DFT results

Calculations on Ta3Ru (Cmcm) with r²SCAN yield a permittivity at 633 nm (ε1) of -5.7 and a permittivity at 633 nm (ε2) of 34.